With r²SCAN on HSE06 geometries, we obtain for the C–Ge complex (CO–GeGa) in β-Ga2O3 (charge 0, spin 1/2, on the Ga site with 4 O at a mean 1.84 Å and the O site with 3 Ga at a mean 1.87 Å, about C1 symmetry, nucleus: O with 1 Ge at 1.79 Å and 2 Ga at 1.98 to 2.03 Å, 2.97 Å from the atom with the most spin) (remark: the sign means little, as η is near 1) a quadrupole coupling eQVzz/h of ¹⁷O of 5.39 MHz. With PBEsol on HSE06 geometries, we obtain for a Mn-for-Zr substitution (MnZr) in baddeleyite (ZrO2) (charge -1, spin 2, about C1 symmetry, nucleus: Zr with 7 O at 2.05 to 2.28 Å, 3.13 Å from the atom with the most spin) (remark: hardly checked against measurements for such a metal; the isotropic part is numerically unsure by about 3 MHz; the isotropic part lacks core polarization) an isotropic ⁹¹Zr hyperfine coupling a of -3.69 MHz. With HSE06//r²SCAN+rVV10, we obtain for the clean (110) surface of GaAs following HBr adsorption to a coverage of 6.7 molecules/nm² (1.35 nm² supercell) (remark: a rebuilt layer, which a real surface needn't reach; r2SCAN+rVV10 missed its lab check on level shifts) a highest occupied level of the slab's upper half (relative to vacuum) of -4.99 eV and a lowest unoccupied level of the slab's upper half (relative to vacuum) of -2.95 eV. With HISS, we obtain for a N-for-O substitution (NO) in α-Al2O3 (μ_tot(q = +3) = 0 μB, μ_tot(q = +2) = 1 μB) (remark: it has rearranged away from the named sites; a lower electronic state was found; such barriers missed their lab check, and real ones can be far lower) a Marcus capture barrier (electron capture at charge +3) of 0.72 eV, a classical capture barrier from the configuration-coordinate curves (hole capture at charge +2) of 0.44 eV and a Marcus capture barrier (hole capture at charge +2) of 0.46 eV. With HSE06 at r²SCAN's lattice, we obtain for N on O's site next to a vacancy of In in InGaZnO4 [P2/m] (Ga and Zn ordered in rows, charge +1, C1 symmetry, local vibrational mode: the highest of 3 found about its light atoms) (remark: its lab check passed, but had no case like this; the defect has a further local mode, which wasn't calculated) a harmonic wavenumber of 1079 cm-1. With PBEsol, we obtain for Ca-substituted polar orthorhombic Hf0.5Zr0.5O2 with Ca on 6.25% of cation sites and 3.12% of the O sites vacant to compensate it ((001) film, 0% biaxial strain, Hf15Zr15Ca2O62 SQS cell, homogeneous polarization switching via Pbcm with O crossing the cation planes) (remark: the same calculation in r2SCAN+rVV10 missed its lab check; real films switch at far lower fields) an intrinsic coercive field from the path's steepest slope (forward) of 18.2 MV/cm and an intrinsic coercive field from the path's steepest slope (backward) of 18.3 MV/cm. With ωB97M-V/SMD//B3LYP-D4, we obtain for the aqueous cleavage of the Al-N bond of Al(NH2)2(NH3)-NHAl(NH2)2(NH3) (a cluster model of AlN) by HF2⁻ (3 further explicit waters, etchant at 1 mol/L, a path on which the metal first binds the new group) (remark: this method missed its lab check; includes the metal's uptake of water; the metal may hold too few waters; forms with a further bridge, which can be much lower, were left out) a Gibbs energy of the reactant complex relative to the separated reactants (25 °C) of -201.1 kJ/mol, a Gibbs energy of the first transition state relative to the separated reactants (Al-F forms, 25 °C) of -175.2 kJ/mol, a Gibbs energy of the intermediate relative to the separated reactants (with the bond whole and a new group other than water on the metal, 25 °C) of -214.8 kJ/mol, a Gibbs energy of the second transition state relative to the separated reactants (Al-N breaks, 25 °C) of -171.2 kJ/mol and a Gibbs energy of the product complex relative to the separated reactants (25 °C) of -233.3 kJ/mol. Calculations on the band of the rock of NH2 bonded to Si (mixed with the wag of NH2 bonded to Hf and Si; the higher in wavenumber of 2 such; one mode per cell) at the reacting site after the step N-H* + HfCl4 → N-HfCl3* + HCl on NH2/NH-terminated amorphous Si3N4 (4.3 NH2/nm², 4.3 NH/nm²) (1.2 nm² surface cell) with r²SCAN+rVV10 (remark: one small patch, and a learned potential made the glass; the product may have lower forms) yield a share of the named motion in the band of 49 %. With BEEF-vdW on rescaled rev-vdW-DF2 geometries, we obtain for atomic P on the Si-terminated C49-TiSi2(021) surface (axes a < c < b, 1.2 P atoms/nm², most stable site) (remark: the same calculation in rev-vdW-DF2 missed its lab check on pure metals; the real surface would probably be partly covered by its own adatoms) an adsorption energy (P taken from gaseous PH3 minus 3/2 H2, negative if exothermic) of -1.19 eV. With HSE06 on r²SCAN geometries, we obtain for an O atom (bonded to 2 Ga and 1 Zn; 3.07 Å from the defect) at interstitial H (charge +1; as a hydroxyl; nearest metals Ga at 2.4 Å, Ga at 2.6 Å, Zn at 2.6 Å, Ga at 2.6 Å and Zn at 3.2 Å) in gallium zinc oxide (amorphous, 2 Ga per 1 Zn) (remark: such values missed their lab check; a learned potential made the glass) a quadrupole coupling C_Q of ¹⁷O of 5.75 MHz. Calculations on the elementary step MoBr4* → MoBr3* + Br* on the Si termination of Mo3Si(110) at 7.4 nm⁻² Cl precoverage (supercell area of 1.35 nm²) with rev-vdW-DF2 (remark: this method missed its lab check on clean surfaces' barriers; the layer rearranges into a higher form than its reference, and a lower one may exist) yield an activation barrier from the adsorbed reactant of 0.36 eV. With HISS, we obtain for Re on Ti's site in rutile TiO2 [P42/mnm] (net spin 1 μB at charge +2 and 2 μB at charge +1, in a metastable form at charge +1) (remark: depends on the cell's size; such values missed their lab check) a relaxation energy (charge +2, from the geometry of charge +1) of 1.00 eV, a Huang Rhys factor (charge +2, from the geometry of charge +1) of 20, an effective phonon energy (charge +2, along the +2/+1 configuration coordinate) of 44 meV, a relaxation energy (charge +1, from the geometry of charge +2) of 0.96 eV, a Huang Rhys factor (charge +1, from the geometry of charge +2) of 20 and an effective phonon energy (charge +1, along the +2/+1 configuration coordinate) of 42 meV.